First-principles data

SiO2/4H-SiC stack with (0001) and (000-1) interfaces, C atom (bonded to 3 Si at 1.88 to 1.90 Å and 1 P at 1.89 Å; bonded to the added P; 1.4 Å into the 4H-SiC from the interface at the Si face (0001) of 4H-SiC) at a Si dangling bond (backed by three C) with P in place of the Si (charge 0; 0.6 Å into the 4H-SiC from the interface at the Si face (0001) of 4H-SiC) in a stack by HSE06 (remark: one small model of the interface) -> intrinsic-atomic-orbital (IAO) charge of C (ground state) -0.99 e